Simulation summary

r²SCAN gives a Be_Ga-F_i pair in wurtzite GaN (P63mc) (charge 0, C1 symmetry, atom: the defect's Be, with 1 F and 3 N as neighbours) a single-atom (Einstein) wavenumber (stiffest axis, with all other atoms held) of 669 cm-1, a single-atom (Einstein) wavenumber (middle axis, with all other atoms held) of 617 cm-1 and a single-atom (Einstein) wavenumber (softest axis, with all other atoms held) of 542 cm-1.
RPBE on rescaled r²SCAN geometries predicts that an unsupported (10-11) film with a thickness of 1.78 nm, made of hexagonal Ti (P63/mmc) (16-atomic-layer slab, Ti termination on both sides, each cut 0.37 Å above the adjacent layer, 300 K, current ∥ [11-2-3]) (remark: not checked against measurements; functionals differ widely on its moments) has a ballistic conductance per width of 8.28 G₀/nm, a ballistic conductance per cross-sectional area of 0.356 ×10¹⁵ S/m², a ratio to the bulk's ballistic conductance per area of 0.531, a ratio to the bulk's conductivity (at the same constant relaxation time) of 0.319 and a share of the ballistic conductance in the majority spin channel of 49 %.